With r2SCAN, we obtain for Ga4Al2P3As3 (P1) (-3% [010] uniaxial strain, lateral dimensions fixed) an average nearest-neighbor distance of 2.361 Å, a shortest As–neighbor distance in the first coordination shell of 2.390 Å and a maximum distance from As to its first-shell neighbors of 2.437 Å.